Compound & System & Theory & Result \\
\hline
gaseous Hf(OMe)4(SMe2) & - & PBE0-D3(BJ) & magnitude of the dipole moment 1.75 D; energy of the highest occupied molecular orbital -6.85 eV; theoretical HOMO/LUMO gap, ΔEH-L 6.60 eV; zero-point vibrational energy (ZPVE) 635.8 kJ/mol; S°(298 K) 665 J/(mol K); harmonic vibrational frequency of the most intense IR band 1220 1/cm \\
gaseous W(NtBu)2Et2 & - & PBE0-D3(BJ) & magnitude of the dipole moment 0.35 D; energy of the highest occupied molecular orbital -6.48 eV; theoretical HOMO/LUMO gap, ΔEH-L 5.38 eV; zero-point vibrational energy (ZPVE) 1002.2 kJ/mol; S°(298 K) 642 J/(mol K); harmonic vibrational frequency of the most intense IR band 1307 1/cm \\
gaseous SnH(NH2)3 & name: triamidohydridotin & ωB97M-V without VV10//ωB97X-D3(BJ) & magnitude of the dipole moment 1.02 D \\
Co + Tl system (two neutral atoms in free space) & most stable electronic state found, plus sign indicates excess positive charge on the Tl side & scalar-relativistic r²SCAN & dipole moment with the atoms 1.4 Å apart -0.53 D; dipole moment with the atoms 1.5 Å apart -0.22 D; dipole moment with the atoms 1.6 Å apart 0.75 D; dipole moment with the atoms 1.8 Å apart 0.98 D; dipole moment with the atoms 2 Å apart 0.76 D; dipole moment with the atoms 2.2 Å apart 0.55 D \\
Te + Pb system (two neutral atoms in free space) & most stable electronic state found, plus sign indicates excess positive charge on the Pb side & scalar-relativistic r²SCAN & dipole moment with the atoms 1.5 Å apart -0.86 D; dipole moment with the atoms 1.6 Å apart -0.70 D; dipole moment with the atoms 1.8 Å apart -0.22 D; dipole moment with the atoms 2 Å apart 0.50 D; dipole moment with the atoms 2.2 Å apart 1.39 D; dipole moment with the atoms 2.4 Å apart 2.32 D \\
gaseous GaMe2(OiPr) & name: isopropoxodimethylgallium & ωB97M-V without VV10//ωB97X-D3(BJ) & magnitude of the dipole moment 1.55 D \\
gaseous BBr3(PMe3) & name: tribromo(trimethylphosphine)boron & ωB97M-V without VV10//ωB97X-D3(BJ) & magnitude of the dipole moment 7.11 D \\
gaseous BMe2(OtBu) & name: (tert-butoxy)dimethylborane & ωB97M-V without VV10//ωB97X-D3(BJ) & magnitude of the dipole moment 1.49 D \\
gaseous InH2(SMe) & - & PBE0-D3(BJ) & magnitude of the dipole moment 1.51 D; energy of the highest occupied molecular orbital -6.85 eV; theoretical HOMO/LUMO gap, ΔEH-L 5.25 eV; zero-point vibrational energy (ZPVE) 133.0 kJ/mol; S°(298 K) 333 J/(mol K); harmonic vibrational frequency of the most intense IR band 1851 1/cm \\
gaseous ZnH(vinyl) & name: hydrido(vinyl)zinc & ωB97M-V without VV10//ωB97X-D3(BJ) & magnitude of the dipole moment 0.39 D \\
Tc + Lu system (two neutral atoms in free space) & most stable electronic state found, plus sign indicates excess positive charge on the Lu side & scalar-relativistic r²SCAN & dipole moment with the atoms 1.4 Å apart 0.61 D; dipole moment with the atoms 1.5 Å apart 1.12 D; dipole moment with the atoms 1.6 Å apart 1.62 D; dipole moment with the atoms 1.8 Å apart 0.83 D; dipole moment with the atoms 2 Å apart 0.60 D \\
gaseous Si(OH)(OSiH3)2(SCH2CH3) & - & ωB97X-D3(BJ) & permanent electric dipole moment (μ) 1.58 D \\
gaseous RhH(EtCp)Cl & - & ωB97X-D3(BJ) & permanent electric dipole moment (μ) 6.18 D \\
Ar + Hg system (two neutral atoms in free space) & most stable electronic state found, plus sign indicates excess positive charge on the Hg side & scalar-relativistic r²SCAN & dipole moment with the atoms 1.3 Å apart -3.20 D; dipole moment with the atoms 1.4 Å apart -3.67 D; dipole moment with the atoms 1.5 Å apart -3.94 D; dipole moment with the atoms 1.6 Å apart -4.03 D; dipole moment with the atoms 1.8 Å apart -3.78 D; dipole moment with the atoms 2 Å apart -3.20 D \\
Mn + Ta system (two neutral atoms in free space) & most stable electronic state found, plus sign indicates excess positive charge on the Ta side & scalar-relativistic r²SCAN & dipole moment with the atoms 0.7 Å apart 2.17 D; dipole moment with the atoms 0.8 Å apart -0.40 D; dipole moment with the atoms 0.9 Å apart -0.46 D; dipole moment with the atoms 1 Å apart -0.45 D; dipole moment with the atoms 1.1 Å apart -0.40 D; dipole moment with the atoms 1.2 Å apart -0.45 D \\
gaseous LaCp2(OiPr) & - & PBE0-D3(BJ) & magnitude of the dipole moment 0.95 D; energy of the highest occupied molecular orbital -6.33 eV; theoretical HOMO/LUMO gap, ΔEH-L 5.09 eV; zero-point vibrational energy (ZPVE) 691.8 kJ/mol; S°(298 K) 570 J/(mol K); harmonic vibrational frequency of the most intense IR band 781 1/cm \\
K + Mo system (two neutral atoms in free space) & most stable electronic state found, plus sign indicates excess positive charge on the Mo side & scalar-relativistic r²SCAN & dipole moment with the atoms 1.2 Å apart 0.72 D; dipole moment with the atoms 1.3 Å apart 0.47 D; dipole moment with the atoms 1.4 Å apart 0.03 D; dipole moment with the atoms 1.5 Å apart -0.66 D; dipole moment with the atoms 1.6 Å apart -1.28 D; dipole moment with the atoms 1.8 Å apart -5.54 D \\
Sr + Pb system (two neutral atoms in free space) & most stable electronic state found, plus sign indicates excess positive charge on the Pb side & scalar-relativistic r²SCAN & dipole moment with the atoms 1.4 Å apart -8.07 D; dipole moment with the atoms 1.5 Å apart -8.18 D; dipole moment with the atoms 1.6 Å apart -8.21 D; dipole moment with the atoms 1.8 Å apart -8.31 D; dipole moment with the atoms 2 Å apart -8.60 D; dipole moment with the atoms 2.2 Å apart -3.96 D \\
gaseous AuMe3(PH3) & - & PBE0-D3(BJ) & magnitude of the dipole moment 3.62 D; energy of the highest occupied molecular orbital -6.40 eV; theoretical HOMO/LUMO gap, ΔEH-L 5.72 eV; zero-point vibrational energy (ZPVE) 357.9 kJ/mol; S°(298 K) 433 J/(mol K); harmonic vibrational frequency of the most intense IR band 1005 1/cm \\
Xe + Pt system (two neutral atoms in free space) & most stable electronic state found, plus sign indicates excess positive charge on the Pt side & scalar-relativistic r²SCAN & dipole moment with the atoms 0.9 Å apart -0.51 D; dipole moment with the atoms 1 Å apart -1.61 D; dipole moment with the atoms 1.1 Å apart -1.36 D; dipole moment with the atoms 1.2 Å apart -0.36 D; dipole moment with the atoms 1.3 Å apart 0.40 D; dipole moment with the atoms 1.4 Å apart 0.82 D \\
gaseous Ru(C5Me5)(S2CNMe2)(CO) & from the crystal with space group P-1, 4 formula units per primitive cell & rev-vdW-DF2 & net dipole moment 4.20 D; d_avg(Ru–C) 2.165 Å; d_avg(Ru–S) 2.400 Å \\
gaseous SF2 & - & PBE0-D3(BJ) & magnitude of the dipole moment 0.98 D; energy of the highest occupied molecular orbital -7.26 eV; theoretical HOMO/LUMO gap, ΔEH-L 5.42 eV; zero-point vibrational energy (ZPVE) 12.2 kJ/mol; S°(298 K) 258 J/(mol K); harmonic vibrational frequency of the most intense IR band 828 1/cm \\
gaseous CoOCl & name: chlorooxocobalt & ωB97M-V without VV10//ωB97X-D3(BJ) & magnitude of the dipole moment 0.12 D \\
gaseous Nb(NtBu)(NEt2)3 & - & PBE0-D3(BJ) & magnitude of the dipole moment 1.06 D; energy of the highest occupied molecular orbital -5.56 eV; theoretical HOMO/LUMO gap, ΔEH-L 5.30 eV; zero-point vibrational energy (ZPVE) 1424.1 kJ/mol; S°(298 K) 792 J/(mol K); harmonic vibrational frequency of the most intense IR band 1317 1/cm \\
gaseous RhH(C2H4)(SiH3)Cp & - & ωB97X-D3(BJ) & permanent electric dipole moment (μ) 2.69 D \\
gaseous Al(vinyl)2 & name: divinylaluminium & ωB97M-V without VV10//ωB97X-D3(BJ) & magnitude of the dipole moment 0.20 D \\
gaseous InF2(OH) & name: difluoro(hydroxo)indium & ωB97M-V without VV10//ωB97X-D3(BJ) & magnitude of the dipole moment 2.12 D \\
gaseous RuS3 & name: ruthenium trisulfide & ωB97M-V without VV10//ωB97X-D3(BJ) & magnitude of the dipole moment 0.00 D \\
gaseous [In(OH)3]2 & - & PBE0-D3(BJ) & magnitude of the dipole moment 0.03 D; energy of the highest occupied molecular orbital -8.52 eV; theoretical HOMO/LUMO gap, ΔEH-L 6.43 eV; zero-point vibrational energy (ZPVE) 210.9 kJ/mol; S°(298 K) 513 J/(mol K); harmonic vibrational frequency of the most intense IR band 3907 1/cm \\
gaseous [AlMe2Br]2 & - & PBE0-D3(BJ) & magnitude of the dipole moment 0.00 D; energy of the highest occupied molecular orbital -7.59 eV; theoretical HOMO/LUMO gap, ΔEH-L 7.09 eV; zero-point vibrational energy (ZPVE) 383.5 kJ/mol; S°(298 K) 534 J/(mol K); harmonic vibrational frequency of the most intense IR band 723 1/cm \\
gaseous NbH(CH3O)4 & - & ωB97X-D3(BJ) & permanent electric dipole moment (μ) 1.81 D \\
gaseous Pd(PMe3)4 & - & PBE0-D3(BJ) & magnitude of the dipole moment 0.00 D; energy of the highest occupied molecular orbital -4.55 eV; theoretical HOMO/LUMO gap, ΔEH-L 4.22 eV; zero-point vibrational energy (ZPVE) 1195.5 kJ/mol; S°(298 K) 802 J/(mol K); harmonic vibrational frequency of the most intense IR band 946 1/cm \\